Simulation summary

Compound	Case	Method	Remark	E(products) − E(reactants) for passivation by atom exchange with molecular F2, with εF at silicon midgap [eV]	Energy of the passivation reaction consuming HF and liberating 1/2 H2, for a Fermi level in the middle of the Si gap (negative values exothermic) [eV]
an O vacancy with added F near the interface of SiO2 on Si(001) (model 2)	0.8 Å into the Si from interface 1	HISS	one site in one model; not checked against measurements	-3.51	-0.47